{"compound": "amorphous In-Ga-Zn-O (In:Ga:Zn = 1:1:4)", "system": "H atom (neighbours In at 1.83 Å (which has 5 O), In at 2.06 Å (4 O), Zn at 2.16 Å (4 O); nearest O at 2.34 and 2.51 Å) at interstitial H (charge -1; as H on metal; nearest metals In at 1.8 Å, In at 2.1 Å, Zn at 2.2 Å, Zn at 2.4 Å and Zn at 3.2 Å)", "method": "HSE06 on r2SCAN geometries", "remark": "such values missed their lab check, which had only other elements; a learned potential made the glass; usually not the lowest form at this charge", "C_Q (e²qQ/h) of ²H [MHz]": 0.038, "EFG tensor asymmetry": 0.68}
{"compound": "Al(iPr-amd)I2 adsorbed on Al/Cu-terminated θ-CuAl2(101)", "system": "iPr-amd: N,N'-diisopropylacetamidinate", "method": "rev-vdW-DF2", "remark": "this method missed its lab check; some starts fell apart, so it may be short-lived", "adsorption energy E_ads (negative = bound) [eV]": -1.34, "formation energy w.r.t. Al(s) + CH4(g) + NH3(g) + HI(g) + H2(g) [eV]": 1.91}
{"compound": "low quartz (silica)", "system": "Ag_Si center, charge +1, spin 1, about C1 symmetry, nucleus: Ag with 4 O at 1.89 to 2.23 Å, part of the defect, 2.23 Å from the atom with the most spin", "method": "HSE06", "remark": "transition-metal guests' couplings missed their lab check; a lower, rearranged state exists; may be spin-contaminated; the orbital term is left out, and may be large", "b(¹⁰⁷Ag) (A∥ = a + 2b) [MHz]": 3.57}
{"compound": "amorphous In-Ga mixed oxide with a molar In-to-Ga ratio of 3:1", "system": "Ga atom (neighbours O at 1.80, 1.84, 1.84 and 1.94 Å; nearest metal Ga at 3.29 Å; 2.43 Å from the defect) at interstitial H (charge +1; as a hydroxyl; nearest metals Ga at 2.4 Å, In at 2.6 Å, In at 2.7 Å, In at 3.4 Å and In at 3.6 Å)", "method": "LAK on r2SCAN geometries", "remark": "such values missed their lab check; a learned potential made the glass", "nuclear quadrupole coupling constant C_Q of ⁷¹Ga [MHz]": 22.8, "EFG tensor asymmetry": 0.87}